Cs2RbCuS2 [P42/mnm] by r²SCAN+rVV10 → field gradient Vzz at Cu -9.60 10²¹ V/m², asymmetry η of the gradient at Cu 0.05, quadrupole resonance frequency of ⁶³Cu 25.54 MHz, quadrupole coupling of ⁶³Cu 51.07 MHz